gas-phase dissociative ionization e⁻ + WOF4(OMe2) → WF4(OMe2)⁺ + O + 2 e⁻ by ωB97M-V//ωB97X-D3(BJ) (remark: not checked against measurements) → reaction threshold energy from thermochemistry at 0 K 14.41 eV
dissociative (e,2e) ionization of gas-phase Ni(C$_{2}$H$_{4}$)(CO) to C$_{2}$H$_{4}$⁺ and neutral Ni(CO) by PBE0-D3(BJ)//ωB97X-D3(BJ) (remark: not checked against measurements) → reaction threshold energy from thermochemistry at 0 K 11.94 eV